Calculated properties

Cu2ZnCdV2O8 (space group C2/m, monoclinic), (001) in-plane biaxial strain of +3%
functional: DD-RSH-CAM
calculated minimum direct band gap: 3.988 eV

Mg3SnO (magnesium tin oxide) (space group Pm-3m, cubic)
functional: r²SCAN0
calculated minimum direct band gap: 0.847 eV

PtSiS (space group Pca2_1, orthorhombic)
functional: GLLB-SC
calculated minimum direct band gap: 2.171 eV

Pb2Ge3S2Se3 (space group R3m, rhombohedral), under an applied pressure of 0.5 GPa
functional: hybrid DFT (HSE06)
calculated minimum direct band gap: 0.656 eV

SeS (space group P1), +3% biaxial strain in the (010) plane
functional: HSE06+D3
calculated minimum direct band gap: 2.622 eV
E_strain: 8.342 meV atom⁻¹
average in-plane stress (σ_xx + σ_yy)/2 (tensile > 0): 1.548 GPa

tin niobate (SnNb2O6) (space group C2/c, monoclinic), [100] axis strained by -3.6%, remaining dimensions unchanged
functional: hybrid DFT (HSE06)
calculated minimum direct band gap: 2.467 eV

Ge2TeSe4S2 (space group C2, monoclinic)
functional: mBEEF
calculated minimum direct band gap: 0.859 eV

Mg5OSe4 (space group I-4m2, tetragonal)
functional: mTASK
calculated minimum direct band gap: 5.525 eV